## Ba4ZrTaRu2O12 (R-3m, #166), (0001)-plane biaxial strain: +1%, cell clamped out of plane
PBEsol results
largest local magnetic moment (spin contribution): 0.879 μB
strain-induced change in total energy: 2.499 meV per atom
mean in-plane stress σ∥ (positive = tensile): 2.777 GPa

## InCrBF6 (P1), spins up-up-down
revPBE0 results
largest local magnetic moment (spin contribution): 3.682 μB
total energy with respect to the solution started from parallel spins: -0.045 meV per Cr atom

## VS3 (Cmcm, #63), lattice parameters set to NbS3 values
r2SCAN results
largest local magnetic moment (spin contribution): 1.177 μB

## Na2OsRuF12 (C2, #5)
HSE06 results
largest local magnetic moment (spin contribution): 2.354 μB